{"formula": "rhombohedral Ta2Tl2CS2", "sg": "R-3m", "case": "(0001) surface", "xc": "r2SCAN+rVV10", "workfunction [eV]": 3.2}
{"formula": "Ta2W3Ge2Si8", "sg": "I4/mmm", "case": "(110) surface", "xc": "r2SCAN+rVV10", "workfunction [eV]": 4.3}
{"formula": "hexagonal K2Cu3Se3", "sg": "P63/mcm", "case": "(0001) surface", "xc": "r2SCAN+rVV10", "workfunction [eV]": 1.7}
{"formula": "tetragonal Mg2Au", "sg": "P4/nmm", "case": "(201) surface", "xc": "r²SCAN", "workfunction [eV]": 3.5}
{"formula": "orthorhombic Cu2ZnS6", "sg": "Pnnm", "case": "(102) surface", "xc": "r2SCAN+rVV10", "workfunction [eV]": 5.3}
{"formula": "hexagonal Y2Tc3Ru", "sg": "P63/mmc", "case": "(10-11) surface", "xc": "r²SCAN", "workfunction [eV]": 3.1}
{"formula": "hexagonal Ca2BeSi3", "sg": "P6/mmm", "case": "(20-21) surface", "xc": "r²SCAN", "workfunction [eV]": 3.8}
{"formula": "cubic Sc2CdZn", "sg": "Fm-3m", "case": "(110) surface", "xc": "r²SCAN", "workfunction [eV]": 4.0}
{"formula": "tetragonal ThRuAsO", "sg": "P4/nmm", "case": "(112) surface", "xc": "r²SCAN", "workfunction [eV]": 3.4}
{"formula": "rhombohedral Pb4Bi3", "sg": "R-3", "case": "(14-50) surface", "xc": "r2SCAN+rVV10", "workfunction [eV]": 4.1}
{"formula": "tetragonal Pd5Cu2In2", "sg": "P4/mmm", "case": "(100) surface", "xc": "r²SCAN", "workfunction [eV]": 4.4}
{"formula": "orthorhombic TaPo2Te3", "sg": "Cmcm", "case": "(041) surface", "xc": "r2SCAN+rVV10", "workfunction [eV]": 4.4}